First-principles data

ordered CdS₀.₅Se₀.₅ (P4̄m2, #115), [100] axis strained uniaxially by -2%; PBEsol+D3; lowest optical phonon at the zone centre (negative if imaginary) 37.18 cm⁻¹
BaNCSCl (P2₁/m, #11); PBE (remark: doubtful); hole mass (harmonic mean over directions) 2.641 m_e